First-principles data

niobium-doped WS2 with a dopant concentration of 10^15.3 cm⁻³, annealed at 650 °C after growth at 675 °C, an anion share of 0.6 and a hydrogen partial pressure of 10^−0.5 bar was studied in VASP (PBEsol) (remark: hydrogen from H2 or its compound with the anion, whichever gives it the lower chemical potential; an upper limit), where its base-10 logarithm of the compensating charge per cubic centimeter equals 12.